First-principles data

Formula & Symmetry & System & Method & Remark & Result \\
\hline
C & Fd-3m & interstitial H, in the lowest form on its migration path & DFT-HSE06 & the same calculation in r2SCAN missed its lab check & ΔV$_{rel}$ (q = -1, E$_F$ = E$_V$) 5.3 Å3; defect relaxation volume in charge state -1 at E$_F$ = E$_{CBM}$ 4.5 Å3 \\
Al3 Os2 & I4/mmm, no. 139 & osmium-on-aluminum antisite ($\mathrm{Os_{Al}}$), Al 4e site & DFT-r2SCAN & it's magnetic in only some functionals & Ω$_{rel}$ (supercell size: 245 sites) 2.7 Å3; shortest defect–Os distance 2.55 angstrom; Δr(Os), displacement of the defect atom from the site centre 0.10 angstrom; Bader charge on the Os point-defect atom -0.74 e; local magnetic moment of the Os defect atom, positive when parallel to the cell's total moment 0.72 μ_B \\